crystal; case; method; remark; ΔEB(Ru 3d5/2) relative to the substrate line [eV]; Ru 3d5/2 initial-state shift vs. the substrate line [eV]; final-state (screening) contribution to the Ru 3d5/2 binding energy shift from the substrate line [eV]
pristine RuAl (110) facet; "surface Ru atom (bonded to 6 Al and 4 Ru, and to C and O of the adsorbate; 0.1 Å above the adsorbate-free surface's top heavy atom) beside intact adsorbed HCOOH, adsorbate coverage of 1.00 per nm²"; r2SCAN ΔSCF on r2SCAN+rVV10 geometries; "its lab check passed, but had no case like this; at best metastable, as a reacted form is lower"; 0.51; 0.49; 0.02